{"formula": "4H-SiC:Al ([Al] = 10^15.4 cm⁻³, growth temperature 1200 °C, anion share 1)", "xc": "r2SCAN", "log10 p (cm^-3)": 15.38, "log10 of the solid solubility limit in atoms/cm³": 19.35, "μ − μ_sat [eV]": -1.80}